Simulation summary

Crystal, Space group, Functional, Result
tetragonal Al2Co3, I4/mmm, r²SCAN+rVV10, calculated band-gap energy 0.0 eV
rhombohedral Sn2Pd3S2 (01-15), R-3m, r²SCAN+rVV10, surface energy per unit area 0.8 J m-2